Calculated properties

Task: estimate the rev-vdW-DF2 result for the reaction HfCp2(NH)* → HfCp2* + NH* on Hf/N-terminated HfN(100) (remark: the barrier may be far too high, as the path may not begin at the reactant's lowest pose).
Answer: Hf-N distance in the transition state (breaking bond) 3.23 Å, magnitude of the transition state's imaginary frequency (rigid slab) 187 cm-1, net Bader charge on the adsorbate in the transition state -0.93 e and zero-point correction to the forward barrier 0.08 eV